Simulation summary

When CaLaAgSe3 in P21/m is calculated with SCAN0, the theoretical widest gap near the Fermi level is 2.528 eV and the theoretical gap between filled and empty levels is 2.528 eV. We ran PET-OMat-S (machine-learned potential) on a sulfur-for-arsenic substitution (site 3 of 3) in In8P4As3Sb in P3m1, trigonal (substituted fraction x = 1/9) and found that its substitution energy is -0.4 eV. When K2B2Se7 in P-1, triclinic is calculated with r²SCAN, the lattice constant a is 7.126 Å, the lattice constant b is 8.625 Å and the lattice constant c is 11.25 Å. We ran PET-OMAD-S (machine-learned potential) on AlAgRuTi (100) in I-4m2, tetragonal (5.6 Å thick film) and found that its surface energy is 2.0 J/m2. We ran LDA on TlNa2PS4 (100) in I-42m, tetragonal (3.5 Å thick film) (remark: doubtful: it includes the strain energy of another functional's geometry) and found that its surface energy is 0.4 J/m2. We ran r2SCAN+D3(BJ) on MoNb2ZrS8 in Pmm2, orthorhombic and found that its formation energy is -1.3 eV/atom. When ZnSr2NAs (100) in P2_1/m, monoclinic (19.5 Å thick film) is calculated with PBEsol+U, the theoretical band gap is 0.5 eV. We ran r²SCAN on CaO2 (010) in C2/c, monoclinic (3.5 Å thick film) and found that its surface energy is 1.1 J/m2.